DFT results

Ta4C5 (I4/m), +1% biaxial strain in the (001) plane
functional: SevenNet-l3i5 (machine-learned potential)
energy relative to the unstrained cell: 3.973 meV/atom
mean in-plane stress, positive in tension: 5.049 GPa

KLaRu2O6 (I-42m), -0.75% biaxial strain in the (001) plane
functional: MACE-MPA-0 (machine-learned potential)
energy relative to the unstrained cell: 0.800 meV/atom
mean in-plane stress, positive in tension: -1.367 GPa

strontium hafnium tin oxide (Sr2HfSnO6) (I4/m), +3% equibiaxial strain in (001), other strain components zero
functional: PBEsol
energy relative to the unstrained cell: 23.91 meV/atom
mean in-plane stress, positive in tension: 9.256 GPa

magnesium zinc oxide (Mg2Zn3O5) (Imm2), under uniaxial strain of -1.5% in the [100] direction
functional: rigid-ion Morse (force field)
energy relative to the unstrained cell: 0.817 meV/atom
uniaxial stress, positive in tension: -1.500 GPa